First-principles data

ordered CaS0.25Se0.75 [Cmmm, orthorhombic] by PBEsol -> total (electronic + ionic) dielectric constant 12.1
Na3TeF [Pm-3m, cubic], +2.4% [111] uniaxial strain by r2SCAN+D4 -> total (electronic + ionic) dielectric constant 9.6
K2SO3 [P-3m1] by PBEsol -> total (electronic + ionic) dielectric constant 8.4
Ba4P2IBr [P2/m, monoclinic] by r²SCAN -> total (electronic + ionic) dielectric constant 13.1
Cd2Mg2STe3 [Pmm2] by PBEsol (remark: doubtful) -> total (electronic + ionic) dielectric constant 9.6
Ba3SrAu2O4I2 [Cm] by r²SCAN -> total (electronic + ionic) dielectric constant 8.5
MgAl2SnO6 [R3, rhombohedral], ε_biax = +1.5% in the (0001) plane by PBEsol -> total (electronic + ionic) dielectric constant 11.9
BiSbO3 [Pna21, orthorhombic] by PBEsol -> total (electronic + ionic) dielectric constant 30.7